Relaxed structures from a DFT study of interstitial H near the interface of SiO2 on the polar faces of GaN

They can include metastable forms and reference structures, such as a clean host or a free molecule. Learned potentials proposed many of the starting structures, and made any amorphous part.

A periodic cell (Ga79H7N75O73Si33, charge -1), relaxed in r2SCAN:
267
Lattice="11.4786 0 0 -0.4415 11.4701 0 0.483 -0.349 25.1699" pbc="T T T"
N 2.301 8.85 0.433
N 8.458 7.204 0.51
N 4.599 11.116 0.604
N 9.384 4.181 0.697
N 6.252 4.88 0.74
N 3.226 5.734 0.715
N 0.118 6.478 0.718
N 5.412 8.015 0.685
N 1.015 3.468 0.849
N 10.713 9.565 0.826
N 7.725 10.357 0.843
N 1.892 0.461 0.851
N 10.319 1.187 0.905
N 7.203 1.924 0.893
N 4.119 2.722 0.962
Ga 4.074 9.35 1.222
Ga 8.018 5.432 1.271
Ga 1.882 7.063 1.266
Ga 10.256 7.737 1.258
Ga 7.201 8.551 1.332
Ga 1.032 10.089 1.327
Ga 6.763 0.114 1.393
Ga 3.724 0.883 1.356
Ga 8.982 2.43 1.441
Ga 2.77 3.994 1.438
Ga 11.126 4.737 1.367
Ga 5.003 6.203 1.372
Ga 0.568 1.703 1.507
Ga 5.889 3.185 1.526
Ga 9.458 10.889 1.5
N 1.909 7.048 3.242
N 10.259 7.777 3.242
N 4.102 9.317 3.218
N 6.765 0.119 3.348
N 3.691 0.887 3.33
N 11.157 4.721 3.32
N 8.072 5.492 3.255
N 5.001 6.254 3.309
N 7.201 8.536 3.28
N 1.031 10.069 3.283
N 0.595 1.674 3.421
N 8.965 2.433 3.387
N 5.886 3.186 3.435
N 2.781 3.974 3.367
N 9.428 10.844 3.418
Ga 3.228 5.772 3.945
Ga 0.131 6.524 3.904
Ga 8.518 7.258 3.943
Ga 5.425 8.049 3.929
Ga 2.36 8.815 3.937
Ga 1.925 0.375 3.976
Ga 10.301 1.167 4.036
Ga 7.209 1.897 4.024
Ga 4.103 2.674 4.006
Ga 1.013 3.471 4.002
Ga 9.385 4.233 3.973
Ga 6.329 4.993 3.985
Ga 10.752 9.54 3.958
Ga 7.648 10.314 3.985
Ga 4.558 11.077 3.969
N 1.919 0.376 5.923
N 4.112 2.682 5.947
N 1.021 3.457 5.926
N 9.388 4.23 5.918
N 6.327 4.992 5.926
N 3.25 5.765 5.882
N 0.146 6.526 5.865
N 8.525 7.269 5.9
N 5.446 8.046 5.895
N 2.37 8.826 5.893
N 10.764 9.555 5.905
N 7.657 10.317 5.934
N 4.571 11.083 5.925
N 10.309 1.155 5.971
N 7.206 1.906 5.957
Ga 2.786 3.989 6.54
Ga 11.169 4.735 6.521
Ga 1.925 7.034 6.508
Ga 10.29 7.788 6.549
Ga 6.779 0.122 6.591
Ga 3.678 0.884 6.569
Ga 0.613 1.664 6.583
Ga 8.973 2.435 6.576
Ga 5.891 3.205 6.574
Ga 8.076 5.5 6.602
Ga 5.008 6.264 6.571
Ga 7.211 8.539 6.583
Ga 4.133 9.308 6.584
Ga 1.033 10.076 6.589
Ga 9.435 10.819 6.574
N 11.169 4.729 8.444
N 1.953 7.039 8.431
N 6.797 0.127 8.541
N 3.687 0.887 8.513
N 0.64 1.664 8.525
N 8.975 2.424 8.503
N 5.896 3.208 8.518
N 2.781 4.007 8.462
N 5.026 6.256 8.523
N 10.285 7.795 8.495
N 7.224 8.54 8.54
N 9.454 10.806 8.512
N 8.063 5.494 8.559
N 4.154 9.311 8.553
N 1.035 10.084 8.554
Ga 0.182 6.521 9.018
Ga 10.325 1.143 9.113
Ga 4.092 2.717 9.068
Ga 1.026 3.485 9.131
Ga 9.418 4.21 9.133
Ga 2.356 8.791 9.15
Ga 1.944 0.389 9.243
Ga 7.214 1.926 9.18
Ga 3.251 5.767 9.166
Ga 8.541 7.268 9.214
Ga 5.483 8.008 9.205
Ga 10.76 9.544 9.239
Ga 7.699 10.324 9.201
Ga 4.588 11.124 9.165
Ga 6.298 4.971 9.257
N 4.043 2.747 10.947
N 0.244 6.533 10.885
N 10.343 1.131 10.996
N 7.191 1.927 11.133
N 0.998 3.524 11.064
N 9.414 4.202 11.051
N 3.272 5.78 11.077
N 2.393 8.8 11.096
N 7.742 10.326 11.127
N 8.539 7.246 11.195
N 5.492 8.018 11.203
N 10.792 9.485 11.244
N 4.596 11.134 11.161
N 1.987 0.398 11.254
N 6.253 4.941 11.271
Ga 4.154 9.322 11.478
Ga 11.161 4.831 11.615
Ga 0.592 1.728 11.699
Ga 9.013 2.408 11.694
Ga 5.769 3.093 11.74
Ga 10.377 7.604 11.683
Ga 6.862 0.13 11.798
Ga 3.78 1.035 11.755
Ga 2.765 4.017 11.759
Ga 8.069 5.416 11.785
Ga 1.927 6.994 11.784
Ga 9.506 10.868 11.823
Ga 7.266 8.582 11.877
Ga 1.09 10.043 11.893
Ga 4.937 6.255 11.974
O 10.68 5.96 13.108
O 4.882 1.99 13.213
H 2.773 3.966 13.281
H 1.743 6.874 13.29
O 0.355 1.884 13.468
O 9.158 2.17 13.464
O 6.863 -0.118 13.562
O 8.223 5.22 13.569
O 1.316 9.627 13.638
O 9.813 11.223 13.588
O 7.166 8.782 13.676
O 4.74 6.364 13.8
Si 10.415 1.312 14.041
Si 9.624 5.53 14.286
Si 6.94 10.157 14.523
Si 4.901 2.37 14.818
O 6.019 3.562 14.915
Si 2.237 9.441 14.928
O 3.299 10.684 14.94
O 3.112 8.075 14.955
Si 3.874 6.652 15.136
O 10.115 4.298 15.183
H 8.162 10.535 15.218
O 3.449 2.89 15.302
O 2.757 5.464 15.342
O 9.548 6.84 15.255
O 10.498 1.671 15.638
O 5.323 1.121 15.747
O 5.754 10.03 15.655
O 0.936 3.516 15.909
Si 2.467 3.996 15.969
O 7.323 5.765 16.027
Si 4.521 11.02 15.96
Si 10.849 3.189 16.101
Si 6.738 4.243 16.2
O 1.383 9.494 16.289
Si 8.462 6.868 16.44
O 4.723 6.734 16.564
O 8.055 8.418 16.723
O 7.853 3.232 16.772
O 10.362 9.818 16.872
O 5.592 4.4 17.343
O 2.762 4.07 17.54
Si 0.364 9.555 17.506
Si 8.884 9.583 17.5
O 4.037 10.781 17.487
O 10.287 3.307 17.641
O 7.964 10.902 17.701
Si 5.229 5.895 17.879
O 9.078 6.365 17.859
Si 8.74 3.142 18.133
O 0.422 8.143 18.324
O 0.799 10.766 18.52
O 6.568 6.41 18.692
O 8.463 1.751 18.898
Si 2.734 4.835 18.937
Si 4.742 -0.194 19.001
Si 7.885 0.251 19.015
O 4.054 5.785 18.99
O 9.262 9.14 19.024
O 6.292 0.221 19.133
O 1.423 5.768 19.132
Si 8.089 5.922 19.072
O 8.256 4.31 19.166
O 3.892 1.165 19.263
Si 0.938 7.249 19.572
O 2.783 3.634 20.006
O 3.896 10.052 20.008
Si 1.084 -0.186 20.057
O 2.224 7.978 20.227
O 1.576 1.336 20.328
Si 3.039 2.073 20.305
Si 9.333 10.062 20.36
O 8.015 10.993 20.36
O 8.566 6.596 20.457
O 10.569 11.102 20.453
O 11.203 7.061 20.654
Si 2.769 9.33 20.928
O 1.523 10.357 21.047
Si 9.744 7.326 21.292
O 9.469 8.915 21.479
O 3.915 2.156 21.664
O 5.343 0.022 22.327
O 3.201 8.907 22.445
Si 4.819 1.46 22.79
O 9.646 6.729 22.823
O 5.716 8.953 23.401
O 6.039 2.229 23.546
O 4.919 4.464 23.501
O 11.063 4.577 23.534
O 1.099 7.644 23.521
O 9.785 2.214 23.614
O 8.362 4.391 23.627
O 2.326 5.041 23.559
O 1.126 1.183 23.731
O 6.97 6.555 23.655
O 7.791 -0.257 23.796
O 4.275 6.904 23.798
O 8.314 8.629 23.83
Si 2.275 8.692 23.779
O 9.915 10.641 23.82
Ga 5.602 10.695 23.776
Ga 0.757 5.888 23.928
Si 8.524 7.044 23.943
O 1.64 10.196 23.873
O 3.703 1.022 23.953
Si 9.793 3.754 24.043
Ga 6.602 3.99 23.96
Ga 10.862 0.881 24.104
Si 3.777 5.376 24.089
Si 5.733 7.554 24.085
Si 8.449 10.163 24.243
Si 2.314 0.272 24.264
H 7.661 1.539 25.037
H 1.506 3.064 24.995
H 11.143 9.336 24.98
H 4.681 2.393 25.117

A periodic cell (Ga79H7N75O73Si33, net moment 1 μB), relaxed in r2SCAN:
267
Lattice="11.4786 0 0 -0.4415 11.4701 0 0.483 -0.349 25.1699" pbc="T T T"
N 2.288 8.858 0.439
N 8.447 7.227 0.524
N 4.588 11.132 0.608
N 9.373 4.201 0.701
N 6.244 4.898 0.745
N 3.216 5.748 0.724
N 0.108 6.492 0.734
N 5.403 8.033 0.694
N 10.703 9.582 0.83
N 7.715 10.37 0.837
N 1.882 0.476 0.853
N 10.308 1.204 0.908
N 7.193 1.942 0.894
N 1.005 3.486 0.854
N 4.11 2.741 0.968
Ga 4.063 9.367 1.23
Ga 8.008 5.449 1.285
Ga 1.874 7.075 1.282
Ga 10.25 7.756 1.274
Ga 7.188 8.571 1.349
Ga 1.022 10.105 1.336
Ga 6.754 0.132 1.396
Ga 3.715 0.903 1.361
Ga 8.972 2.449 1.446
Ga 11.114 4.751 1.383
Ga 4.993 6.219 1.382
Ga 0.558 1.722 1.509
Ga 5.88 3.203 1.534
Ga 2.76 4.011 1.451
Ga 9.448 10.905 1.504
N 4.093 9.338 3.224
N 3.685 0.911 3.332
N 11.147 4.744 3.332
N 8.064 5.516 3.266
N 4.992 6.276 3.318
N 1.899 7.067 3.254
N 10.252 7.798 3.255
N 7.193 8.558 3.291
N 1.023 10.089 3.289
N 6.757 0.143 3.35
N 0.586 1.701 3.422
N 8.956 2.459 3.39
N 5.879 3.212 3.442
N 2.772 3.999 3.378
N 9.42 10.867 3.422
Ga 0.122 6.545 3.919
Ga 5.416 8.07 3.936
Ga 2.352 8.834 3.943
Ga 1.917 0.401 3.971
Ga 10.292 1.194 4.035
Ga 7.201 1.922 4.027
Ga 4.095 2.7 4.01
Ga 1.004 3.495 4.013
Ga 9.378 4.257 3.985
Ga 6.321 5.018 3.997
Ga 3.22 5.796 3.961
Ga 8.511 7.281 3.956
Ga 10.742 9.563 3.968
Ga 7.64 10.339 3.989
Ga 4.549 11.101 3.971
N 1.911 0.409 5.913
N 4.105 2.715 5.95
N 1.012 3.488 5.938
N 9.384 4.26 5.931
N 6.321 5.024 5.939
N 3.242 5.797 5.901
N 0.138 6.549 5.884
N 8.52 7.296 5.918
N 5.44 8.072 5.902
N 2.364 8.844 5.899
N 10.755 9.583 5.918
N 7.649 10.346 5.937
N 4.561 11.11 5.928
N 10.301 1.189 5.968
N 7.2 1.937 5.959
Ga 2.778 4.019 6.548
Ga 11.161 4.762 6.548
Ga 1.911 7.059 6.531
Ga 6.771 0.153 6.585
Ga 3.666 0.918 6.562
Ga 0.607 1.692 6.58
Ga 8.966 2.465 6.58
Ga 5.884 3.235 6.576
Ga 8.072 5.524 6.615
Ga 5.002 6.294 6.587
Ga 10.286 7.812 6.56
Ga 7.201 8.57 6.583
Ga 4.126 9.331 6.583
Ga 1.038 10.11 6.573
Ga 9.425 10.86 6.567
N 6.788 0.162 8.533
N 3.67 0.932 8.501
N 0.635 1.693 8.519
N 8.968 2.461 8.508
N 5.894 3.247 8.522
N 2.776 4.041 8.469
N 11.161 4.755 8.481
N 5.022 6.294 8.548
N 1.929 7.065 8.465
N 10.283 7.826 8.521
N 7.214 8.58 8.546
N 1.055 10.126 8.531
N 9.445 10.867 8.51
N 8.065 5.521 8.58
N 4.146 9.332 8.552
Ga 10.33 1.207 9.126
Ga 4.088 2.753 9.063
Ga 1.029 3.496 9.149
Ga 0.171 6.535 9.069
Ga 4.565 11.158 9.125
Ga 7.209 1.96 9.171
Ga 9.412 4.227 9.172
Ga 3.242 5.796 9.181
Ga 8.516 7.302 9.197
Ga 5.478 8.05 9.225
Ga 2.351 8.824 9.157
Ga 10.777 9.617 9.156
Ga 7.692 10.367 9.19
Ga 1.933 0.432 9.252
Ga 6.296 5.004 9.266
N 4.047 2.791 10.944
N 10.352 1.214 11.018
N 0.182 6.561 10.979
N 7.181 1.96 11.124
N 1.013 3.533 11.07
N 9.404 4.196 11.103
N 3.257 5.818 11.095
N 2.39 8.823 11.104
N 10.83 9.589 11.144
N 7.747 10.377 11.128
N 4.563 11.178 11.087
N 8.526 7.298 11.207
N 1.98 0.428 11.272
N 6.27 4.984 11.292
N 5.501 8.072 11.252
Ga 10.342 7.792 11.46
Ga 4.148 9.378 11.482
Ga 6.813 0.165 11.732
Ga 3.77 1.072 11.723
Ga 5.768 3.131 11.726
Ga 11.178 4.794 11.66
Ga 9.537 10.928 11.722
Ga 8.995 2.394 11.757
Ga 2.761 4.041 11.762
Ga 8.093 5.449 11.799
Ga 1.913 7.03 11.822
Ga 0.581 1.757 11.888
Ga 7.273 8.649 11.922
Ga 1.111 10.087 11.901
Ga 4.933 6.286 11.967
O 4.902 2.015 13.202
H 2.796 3.984 13.286
H 1.768 6.911 13.329
O 11.052 5.391 13.379
O 6.057 11.155 13.429
O 10.118 11.233 13.43
O 8.874 1.844 13.498
O 8.359 5.271 13.576
O 1.365 9.621 13.643
O 7.389 8.896 13.74
O 4.77 6.322 13.807
Si 9.778 5.319 14.324
Si 9.647 0.717 14.369
Si 6.905 10.271 14.47
Si 4.923 2.349 14.805
O 6.062 3.533 14.937
Si 2.261 9.391 14.939
O 3.146 8.031 14.985
O 3.325 10.624 15.011
Si 3.881 6.596 15.123
O 8.148 11.148 15.075
O 3.468 2.858 15.3
O 9.907 4.08 15.342
O 2.749 5.423 15.344
O 9.73 6.69 15.279
O 10.54 1.481 15.511
O 5.345 1.099 15.736
O 5.85 10.047 15.703
O 0.905 3.396 15.77
Si 2.43 3.937 15.917
Si 10.841 2.977 16.046
Si 4.567 10.996 15.985
O 7.459 5.659 16.137
Si 6.794 4.134 16.241
Si 8.525 6.859 16.3
O 1.367 9.371 16.288
O 4.776 6.651 16.538
O 8.147 8.396 16.617
O 7.846 3.063 16.822
O 10.362 9.858 16.904
O 5.648 4.329 17.374
O 2.659 4.011 17.503
Si 0.364 9.508 17.505
Si 8.867 9.604 17.474
O 4.098 10.754 17.515
O 10.344 3.028 17.627
O 7.914 10.872 17.754
Si 5.239 5.822 17.859
O 9.167 6.446 17.888
Si 8.798 2.997 18.135
H 9.905 7.023 18.187
O 0.277 8.061 18.323
O 0.876 10.674 18.521
O 6.604 6.353 18.673
Si 2.708 4.779 18.897
O 4.052 5.708 18.947
Si 4.73 -0.203 19.03
O 8.467 1.695 19.014
O 9.19 9.048 18.983
Si 7.857 0.201 19.095
O 8.388 4.293 19.066
O 1.422 5.752 19.088
Si 8.074 5.859 19.125
O 6.273 0.221 19.22
O 3.867 1.152 19.242
Si 0.934 7.211 19.569
Si 1.081 -0.233 20.038
O 2.743 3.6 19.98
O 3.861 10.051 20.03
O 2.2 7.992 20.165
O 1.555 1.292 20.305
Si 3.014 2.044 20.299
Si 9.325 9.985 20.326
O 10.541 11.045 20.322
O 7.993 10.887 20.4
O 8.6 6.546 20.459
O 11.204 6.964 20.646
Si 2.739 9.318 20.942
O 1.471 10.319 21.07
Si 9.777 7.27 21.337
O 9.532 8.861 21.447
O 3.895 2.143 21.647
O 5.309 0.019 22.34
O 3.173 8.857 22.435
Si 4.802 1.468 22.793
O 9.635 6.706 22.852
O 5.705 8.966 23.404
O 6.031 2.241 23.523
O 4.91 4.475 23.505
O 11.055 4.59 23.535
O 1.069 7.655 23.531
O 9.779 2.23 23.614
O 8.35 4.397 23.622
O 2.32 5.059 23.56
O 1.115 1.184 23.723
O 6.964 6.576 23.662
O 7.779 -0.246 23.789
O 4.268 6.914 23.808
O 8.33 8.646 23.801
Si 2.261 8.69 23.794
Ga 5.589 10.708 23.791
O 9.904 10.661 23.804
O 1.669 10.21 23.864
O 3.686 1.06 23.96
Si 9.783 3.769 24.05
Ga 6.591 3.995 23.972
Ga 0.751 5.893 23.956
Si 8.511 7.063 23.97
Ga 10.852 0.898 24.114
Si 3.77 5.387 24.101
Si 5.722 7.57 24.098
Si 8.441 10.179 24.24
Si 2.308 0.287 24.269
H 7.654 1.557 25.038
H 1.498 3.088 25.001
H 11.132 9.348 24.983
H 4.661 2.415 25.123

A periodic cell (Ga79H7N75O73Si33, charge +1), relaxed in r2SCAN:
267
Lattice="11.4786 0 0 -0.4415 11.4701 0 0.483 -0.349 25.1699" pbc="T T T"
N 2.297 8.845 0.426
N 8.445 7.217 0.511
N 4.585 11.123 0.609
N 9.374 4.193 0.691
N 6.243 4.887 0.739
N 3.214 5.734 0.714
N 0.111 6.486 0.719
N 5.399 8.018 0.686
N 1.878 0.462 0.835
N 1.002 3.471 0.844
N 10.703 9.571 0.815
N 7.711 10.363 0.836
N 10.306 1.195 0.899
N 7.191 1.933 0.893
N 4.105 2.729 0.968
Ga 4.063 9.355 1.223
Ga 8.007 5.439 1.269
Ga 1.876 7.065 1.271
Ga 10.246 7.745 1.257
Ga 7.184 8.56 1.335
Ga 1.024 10.09 1.313
Ga 6.751 0.124 1.394
Ga 3.707 0.891 1.356
Ga 8.97 2.441 1.435
Ga 2.755 3.998 1.44
Ga 11.115 4.742 1.366
Ga 4.99 6.206 1.373
Ga 0.557 1.706 1.498
Ga 5.875 3.193 1.527
Ga 9.447 10.895 1.492
N 1.893 7.051 3.248
N 10.245 7.782 3.241
N 4.085 9.323 3.219
N 6.747 0.127 3.347
N 3.671 0.895 3.331
N 11.141 4.728 3.319
N 8.054 5.501 3.254
N 4.981 6.261 3.311
N 7.183 8.543 3.28
N 1.016 10.074 3.274
N 0.578 1.682 3.416
N 8.947 2.444 3.385
N 5.864 3.197 3.438
N 2.76 3.982 3.37
N 9.412 10.851 3.413
Ga 3.211 5.775 3.949
Ga 0.115 6.528 3.905
Ga 8.502 7.266 3.936
Ga 5.407 8.055 3.924
Ga 2.342 8.821 3.93
Ga 10.737 9.546 3.945
Ga 1.906 0.38 3.965
Ga 10.283 1.175 4.024
Ga 7.187 1.907 4.012
Ga 4.079 2.685 4.003
Ga 0.994 3.478 3.998
Ga 9.37 4.245 3.964
Ga 6.311 5.003 3.981
Ga 7.631 10.322 3.974
Ga 4.538 11.085 3.962
N 1.893 0.383 5.919
N 7.174 1.918 5.947
N 0.995 3.464 5.93
N 9.37 4.247 5.914
N 6.304 5.005 5.928
N 3.228 5.766 5.894
N 0.126 6.525 5.877
N 8.504 7.279 5.899
N 5.424 8.053 5.896
N 2.349 8.831 5.892
N 10.746 9.56 5.899
N 7.635 10.326 5.927
N 4.544 11.092 5.926
N 10.285 1.166 5.97
N 4.076 2.695 5.953
Ga 8.94 2.455 6.54
Ga 11.146 4.734 6.531
Ga 1.906 7.041 6.503
Ga 10.27 7.793 6.535
Ga 9.414 10.822 6.546
Ga 6.755 0.131 6.568
Ga 3.65 0.895 6.555
Ga 0.593 1.674 6.566
Ga 5.858 3.218 6.555
Ga 2.75 3.997 6.554
Ga 8.054 5.511 6.591
Ga 4.984 6.274 6.57
Ga 7.188 8.549 6.568
Ga 4.111 9.313 6.572
Ga 1.015 10.082 6.572
N 1.934 7.046 8.434
N 6.768 0.137 8.527
N 3.645 0.901 8.51
N 0.609 1.668 8.527
N 8.926 2.454 8.47
N 5.848 3.227 8.504
N 2.723 4.011 8.496
N 11.143 4.716 8.477
N 4.994 6.271 8.536
N 10.267 7.798 8.492
N 7.202 8.556 8.535
N 9.438 10.812 8.498
N 8.038 5.508 8.557
N 4.129 9.314 8.551
N 1.02 10.09 8.553
Ga 10.271 1.173 9.019
Ga 0.164 6.521 8.997
Ga 7.169 1.947 9.13
Ga 4.054 2.729 9.061
Ga 9.376 4.221 9.133
Ga 2.337 8.795 9.144
Ga 4.55 11.131 9.121
Ga 1.91 0.393 9.222
Ga 0.982 3.462 9.179
Ga 6.271 4.983 9.234
Ga 3.219 5.772 9.174
Ga 8.516 7.283 9.195
Ga 5.466 8.026 9.2
Ga 10.751 9.544 9.203
Ga 7.678 10.34 9.166
N 10.24 1.186 10.902
N 3.993 2.761 10.95
N 0.234 6.524 10.865
N 7.134 1.956 11.081
N 9.363 4.209 11.08
N 3.235 5.767 11.101
N 2.378 8.802 11.102
N 7.745 10.368 11.118
N 4.541 11.152 11.11
N 0.912 3.436 11.208
N 8.518 7.271 11.178
N 5.496 8.052 11.227
N 10.799 9.49 11.248
N 1.932 0.403 11.294
N 6.229 4.955 11.252
Ga 4.138 9.34 11.469
Ga 11.115 4.846 11.599
Ga 6.805 0.161 11.694
Ga 3.751 1.047 11.725
Ga 0.446 1.583 11.686
Ga 8.927 2.416 11.669
Ga 5.729 3.121 11.719
Ga 10.358 7.603 11.655
Ga 9.543 10.906 11.681
Ga 2.727 4.002 11.793
Ga 8.025 5.454 11.773
Ga 1.902 6.998 11.785
Ga 4.927 6.267 11.939
Ga 7.282 8.62 11.885
Ga 1.097 10.033 11.925
O 10.657 6.047 13.062
O 10.937 0.299 13.203
O 4.902 2.063 13.213
H 2.736 3.942 13.32
H 1.697 6.934 13.296
O 6.648 -0.154 13.441
O 8.939 2.003 13.442
O 8.19 5.353 13.575
O 7.429 8.95 13.685
O 1.445 9.762 13.693
O 4.839 6.364 13.773
Si 9.623 5.605 14.238
Si 9.817 0.931 14.257
Si 7.075 10.366 14.398
Si 4.988 2.438 14.809
O 8.482 11.142 14.797
O 6.093 3.648 14.887
O 3.223 8.098 14.889
Si 2.403 9.483 14.934
O 10.14 4.281 14.988
O 3.508 10.674 15.003
Si 3.977 6.679 15.094
O 2.843 5.516 15.323
O 9.659 6.87 15.273
O 3.548 2.937 15.356
O 10.598 1.69 15.462
O 1.004 3.52 15.649
O 5.452 1.208 15.744
O 6.09 10.227 15.698
Si 10.918 3.217 15.914
Si 2.513 4.046 15.91
Si 4.746 11.092 15.975
O 7.442 5.831 16.078
Si 6.82 4.303 16.175
O 1.548 9.451 16.331
Si 8.542 6.989 16.417
O 4.843 6.797 16.506
O 8.172 8.561 16.643
O 7.938 3.272 16.709
O 10.474 9.888 16.809
O 5.672 4.457 17.319
Si 0.456 9.647 17.445
O 10.402 3.365 17.466
O 2.605 4.153 17.505
Si 8.973 9.716 17.462
O 4.266 10.809 17.495
O 8.092 11.042 17.675
Si 5.32 5.963 17.829
O 9.211 6.6 17.87
Si 8.874 3.225 18.038
H 10.925 7.605 18.047
O 0.311 8.04 18.253
O 6.659 6.486 18.644
O 0.906 10.687 18.576
O 8.623 1.869 18.867
Si 2.809 4.877 18.906
O 4.099 5.861 18.888
Si 4.902 -0.141 19.011
Si 8.018 0.381 19.008
O 8.43 4.436 19.032
Si 8.185 6.032 19.035
O 9.4 9.26 18.973
O 6.43 0.353 19.155
O 3.985 1.177 19.237
O 1.509 5.812 19.25
Si 1.007 7.258 19.685
O 2.967 3.681 19.949
O 4.062 10.086 20.001
Si 1.202 -0.103 20.076
O 2.195 8.232 20.056
O 1.636 1.446 20.189
Si 3.139 2.112 20.262
O 8.151 11.102 20.333
O 8.621 6.668 20.44
Si 9.438 10.141 20.355
O 10.704 11.134 20.481
O 11.231 7.131 20.675
Si 2.89 9.45 20.924
O 1.731 10.568 21.078
Si 9.757 7.385 21.337
O 9.509 8.977 21.455
O 3.946 2.163 21.648
O 5.305 0.013 22.351
O 3.216 8.846 22.386
Si 4.82 1.47 22.806
O 9.646 6.764 22.833
O 5.686 8.961 23.407
O 6.051 2.232 23.542
O 4.917 4.467 23.498
O 11.048 4.606 23.519
O 2.323 5.034 23.548
O 1.122 7.636 23.485
O 9.786 2.233 23.6
O 8.358 4.416 23.619
O 6.957 6.567 23.648
O 1.111 1.151 23.695
O 7.777 -0.248 23.785
O 4.257 6.906 23.797
O 8.3 8.642 23.805
Si 2.31 8.672 23.762
O 1.72 10.193 23.834
Ga 5.59 10.702 23.801
O 9.9 10.651 23.806
Ga 0.763 5.888 23.944
O 3.683 1.076 23.954
Si 9.787 3.771 24.037
Ga 6.601 3.997 23.964
Si 8.505 7.057 23.956
Ga 10.848 0.891 24.102
Si 3.771 5.372 24.091
Si 5.716 7.56 24.09
Si 2.317 0.275 24.247
Si 8.434 10.173 24.238
H 7.644 1.55 25.036
H 1.499 3.073 24.99
H 11.127 9.34 24.968
H 4.657 2.404 25.123
